According to DFT-PBEsol, Ge substituting for Ga (site 1 of 2) in Mn5ZnGa4 (P4/mmm) (25% Ge) has a mean density of states in a window of roughly ±0.4 eV centred on EF of 0.612 states/eV per atom, a spin polarization near the Fermi level of -32.45 %, a net magnetic moment of the simulation cell (spin only) of 11.82 Bohr magnetons and a max. atomic spin moment ms of 2.533 Bohr magnetons.

According to MS-PBEl, SrZn2GaPb (Fmm2) has a mean density of states in a window of roughly ±0.4 eV centred on EF of 0.266 states/eV per atom.